First-principles data

GaCuCl3Br in P1, triclinic / r2SCAN / lowest optical phonon at the zone centre (negative if imaginary): 49.34 cm⁻¹
SnMg3SrN4 in Cm, monoclinic / PET-OMat-S (machine-learned potential) / lowest optical phonon at the zone centre (negative if imaginary): 50.31 cm⁻¹